DFT results

compound; space group; method; remark; ΔE_f [eV atom⁻¹]; observed
alpha-Ga2O3; R-3c; BLYP; doubtful: it includes the strain energy of another functional's geometry; -1.72; Ga2O3 (C2/m): formation enthalpy = -1079 kJ/mol